MgZn4S5 (R3m) by WC -> computed largest E_g near the Fermi energy 2.342 eV, computed HOMO-LUMO gap 2.342 eV
Be3ZnO4 (010) (Amm2), 6.8 Å film by PBE -> surface energy σ 2.68 J/m²
zinc-blende CdO (110), 10.6 Å film by HSE06 -> computed minimum direct energy gap 1.483 eV; vs measured: bulk CdO (cubic, Fm-3m): smallest direct gap = 2.27 eV
GeSi2N4 (Cc), neutral N(i), 28-atom cell by PBEsol0 -> computed HOMO-LUMO gap 2.888 eV, net spin magnetic moment per cell 1 μ_B, largest single-site spin moment (m_max) 0.329 μ_B
Be2SiGeAs4 (I-4) by r2SCAN -> G_VRH 60.64 GPa, Hill Young's modulus E_H 145.7 GPa, maximum zone-centre vibrational frequency of the computational cell 552.9 cm-1, alloy formation enthalpy from the I-42d parent compounds BeGeAs2 and BeSiAs2 0.398 meV atom⁻¹, ν_VRH 0.201, longitudinal acoustic velocity (polycrystalline average) 6.020 km/s
Mg2In (P-62m), Au(Mg) (12-fold site), 16.7% Au by r²SCAN+D3(BJ) -> electronic density of states near the Fermi level (within about 0.4 eV) 0.331 states/eV per atom
HfZrO3Te, atomically thin sheet by WC (remark: doubtful) -> electron affinity 4.14 eV
GaSc2AlN4 (Pm) by PBE -> hole effective mass (harmonic mean over directions) 1.708 mₑ
TaNbO5 (Pm) by PBEsol -> lattice parameter a 3.839 angstrom, lattice parameter b 3.851 angstrom, c lattice constant 6.775 angstrom
NbW2MoS8 (P-6m2) by GFN1-xTB (tight binding) (remark: doubtful: it relaxed to a cell whose proportions differ from the given one's by over 8%) -> electronic density of states near the Fermi level (within about 0.4 eV) 0.242 states/eV per atom
Hf3ZrN4 (Pm-3m) by PBE -> K_0 266 GPa
fcc Ag, Ba(Ag), 3.7% Ba by r2SCAN -> lattice parameter a 4.176 angstrom, avg. dopant–NN distance (12 neighbors) 3.060 angstrom, change in average atomic volume 5.237 %
Ge3Si2 (Cm), Sn(Ge) (site 6 of 6), 1 in 18 by PBE (remark: doubtful: it includes the strain energy of another functional's geometry) -> ΔE_sub 0.41 eV
PtNiAl2 (I4/mmm) by PBEsol -> electronic density of states near the Fermi level (within about 0.4 eV) 0.413 states/eV per atom
MgCdZn3S5 (R3m) by LDA -> softest optical mode frequency at q = 0 (negative if unstable) 36.40 cm-1
CsNiCl3 (11-20) (P63/mmc), 14.2 Å film by PBEsol -> VBM depth below vacuum 5.30 eV
scheelite ZrGeO4 by HSE06@PBE -> computed bandgap energy 5.89 eV
Fe2Ni3 (C2/m) by EAM (force field) -> softest optical mode frequency at q = 0 (negative if unstable) 209.0 cm-1
TiRuO4 (Cmmm) by PBE -> electronic density of states near the Fermi level (within about 0.2 eV) 0.556 states/eV per atom, spin polarization P close to the Fermi level -38.01 %, largest single-site spin moment (m_max) 0.751 μ_B
NaLi5Cl4Br2 (C2/m) by PET-MAD-S 1.6 (machine-learned potential) -> K_0 30 GPa
GeSi2C2Sn (010) (Cm), 6.9 Å film by PBEsol -> computed bandgap energy 0.23 eV
BaSrMn2O6 (P63/mmc) by PBEsol (remark: not the ground state) -> largest single-site spin moment (m_max) 2.381 μ_B
Ga2AsSb (P3m1), S(As), 11.1% S by PBEsol -> electronic density of states near the Fermi level (within about 0.4 eV) 0.160 states/eV per atom
WMoO6 (Pm), atomically thin sheet, 2 layers by rVV10 (remark: doubtful) -> electron affinity 8.07 eV